DFT results

BaO12RbSrTi4Y in P2/c by HSE06 → calculated direct gap Eg^dir 5.98 eV, calculated band gap including spin-orbit coupling 5.89 eV, density 4.02 g/cm^3, energy relative to competing phases 30 meV per atom
Mo2O8Pd in Pnnm by HSE06 → calculated direct gap Eg^dir 3.34 eV, density 4.02 g/cm^3, energy relative to competing phases 84 meV per atom
CrO6ScV2 in R3 by HSE06 → calculated direct gap Eg^dir 2.90 eV, density 4.74 g/cm^3, energy relative to competing phases 34 meV per atom
cation-ordered orthorhombic N2TiZn by HSE06 → calculated direct gap Eg^dir 3.97 eV
AgMgO4RbSn in P21/c by r²SCAN → calculated direct gap Eg^dir 2.02 eV
Al2GaTe3 in Cmc21 by HSE06 → calculated direct gap Eg^dir 2.26 eV
In2SiO5 in P-1 by HSE06 → calculated direct gap Eg^dir 4.21 eV, calculated band gap including spin-orbit coupling 4.13 eV, density 5.71 g/cm^3, energy relative to competing phases 30 meV per atom
Ce2Ho3O16Pa3 in Im-3m by HSE06 (remark: 4f levels left out) → calculated direct gap Eg^dir 3.62 eV
BaBiBr3Sr2 in P4/mmm by HSE06 → calculated direct gap Eg^dir 1.68 eV, calculated band gap including spin-orbit coupling 1.32 eV, density 4.35 g/cm^3, energy relative to competing phases 59 meV per atom
CsHfReN4 in R-3m by HSE06 → calculated direct gap Eg^dir 3.22 eV
AlLaN2 in I-42d by HSE06+D3 → calculated direct gap Eg^dir 3.34 eV, calculated band gap including spin-orbit coupling 3.19 eV, density 5.98 g/cm^3, energy relative to competing phases 175 meV per atom
I7Rb3Tl4 in R3 by r²SCAN → calculated direct gap Eg^dir 3.48 eV, calculated band gap including spin-orbit coupling 2.98 eV
Hf2O9RbY3 in P21/m by PBEsol → calculated direct gap Eg^dir 3.64 eV
SrCa3Se4 in P63mc by HSE06 → calculated direct gap Eg^dir 3.84 eV, calculated band gap including spin-orbit coupling 2.83 eV
Ag2AuIn3O6 in C2/m by HSE06 → calculated direct gap Eg^dir 2.33 eV, calculated band gap including spin-orbit coupling 1.27 eV
BiCaNiO6Sb in Pc by HSE06 → calculated direct gap Eg^dir 4.21 eV, density 7.19 g/cm^3, energy relative to competing phases 43 meV per atom
AlCaLuO4 in Pnma by HSE06 → calculated direct gap Eg^dir 5.78 eV, density 5.46 g/cm^3, energy relative to competing phases -2 meV per atom
ilmenite-type MnGeO3 in R-3 by HSE06 → calculated direct gap Eg^dir 3.74 eV, density 5.60 g/cm^3, energy relative to competing phases 9 meV per atom; vs expt.: MnGeO3 (orthopyroxene, Pbca): density 4.777 g/cm³ (calculated from lattice constants, X-ray diffraction)
HfLuO6Ta in P21/c by HSE06 → calculated direct gap Eg^dir 6.09 eV, density 9.33 g/cm^3, energy relative to competing phases 28 meV per atom
InN4PZn2 in Pmn21 by HSE06 → calculated direct gap Eg^dir 2.85 eV, density 6.00 g/cm^3, energy relative to competing phases -4 meV per atom
As4Ga3Li3O12 in P21212 by HSE06 → calculated direct gap Eg^dir 4.77 eV
AlO20Ti5WZr3 in P1 by r²SCAN → calculated direct gap Eg^dir 1.25 eV
cubic Rb3Sb in Fm-3m by HSE06 → calculated direct gap Eg^dir 1.39 eV, calculated band gap including spin-orbit coupling 1.07 eV; vs expt.: band gap 1.0 eV (β)
AlBr6La in P4122 by HSE06 → calculated direct gap Eg^dir 4.89 eV